{"formula": "wurtzite GaN", "sg": "P63mc", "case": "Fe on Ga's site next to Sn on Ga's site, charge 0, spin 2, about Cs symmetry, nucleus: Ga with 4 N at 1.91 to 1.96 Å, 3.13 Å from the atom with the most spin, mean of 2 alike", "xc": "r²SCAN on HSE06 geometries", "⁶⁹Ga quadrupole coupling constant [MHz]": -9.48, "Voronoi spin population of the atom [electrons]": 0.010}
{"formula": "beta-Ga2O3", "sg": "C2/m", "case": "vanadium (V, which isn't a vacancy) on Ga's site, charge 0, spin 1, on the Ga site with 6 O at a mean 2.00 Å, about Cs symmetry, nucleus: Ga with 4 O at 1.83 to 1.86 Å, 3.34 Å from the atom with the most spin, mean of 2 alike", "xc": "r²SCAN on HSE06 geometries", "⁶⁹Ga quadrupole coupling constant [MHz]": 15.6, "Voronoi spin population of the atom [electrons]": 0.004}